We ran HLE17 on LaSc3O6 (R-3) and found that its directionally averaged hole effective mass (harmonic mean) is 2.526 m0. When rhombohedral Ba2La4SO7 (R3m) is calculated with HSE06 hybrid DFT, the min. optical phonon freq. at Γ (imag. as negative) is 52.86 1/cm. We ran AM05 on trigonal Hf2TiNbN4 (P3m1) (remark: doubtful: it includes the strain energy of another functional's geometry) and found that its formation energy per atom is -1.60 eV atom⁻¹. When tetragonal EuAg2Zn2 (I4/mmm) is calculated with DFT-LDA, the net spin moment is 1.41 μB per atom. In experiments on ZnSiAs2 (I-42d), the band gap is 1.74 eV. When chalcopyrite ZnSiAs2 (I-42d) is calculated with TASK, the calculated VBM–CBM gap is 1.94 eV. We ran HSE06 hybrid DFT on tetragonal La4CuZn (P4/mmm) (remark: doubtful) and found that its average DOS within approximately ±0.2 eV of the Fermi level is 0.767 states/eV per atom. In the lab, SnO2 (P42/mnm) shows a density of 7 g/cm³ (288 to 298 K). We ran HSE06 hybrid DFT on fluorite-type SnO2 (Fm-3m) and found that its ρ_calc is 7.785 g cm⁻³, its mean NN distance is 2.186 Å, its unit-cell parameter a is 5.047 Å and its closest interatomic contact involving tin is 2.186 Å. When Zr2HfNbSe8 (C2/m) (+1% biaxial strain in the (100) plane) is calculated with r²SCAN+rVV10, the calculated VBM–CBM gap is 0.00 eV. When Cd3Mg3S2Se4 (P3m1) is calculated with PET-OMat-S (machine-learned potential), the formation energy per atom is -0.95 eV atom⁻¹. When MgCdSe2 (Cm) (at 1 GPa) is calculated with r2SCAN meta-GGA, the unit-cell parameter a is 14.08 Å, the b is 4.251 Å, the unit cell dimension c is 7.332 Å, the ρ_calc is 4.531 g cm⁻³, the mean NN distance is 2.576 Å and the average distance from the Mg site to its 4 nearest neighbors is 2.558 Å. We ran GGA-PBEsol on rhombohedral CsYIn2Br6 (R3) and found that its electron effective mass m* is 2.48 m0. We ran HSE06 hybrid DFT on tetragonal AgGa2SbSe2 (I-4m2) (remark: doubtful: it includes the strain energy of another functional's geometry) and found that its formation energy per atom is -0.41 eV atom⁻¹.